Q: What does DD-PBE0 on HSE06 geometries give for a phosphorus dopant on a gallium site (PGa) in zincblende gallium arsenide (charge +1, spin 1/2, about C3v symmetry, nucleus: As with 1 P at 2.42 Å and 3 Ga at 2.50 Å, 3.96 Å from the atom with the most spin)?
A: The ⁷⁵As NQCC is 147 MHz and the atomic spin population (Voronoi partitioning) is 0.081 electrons.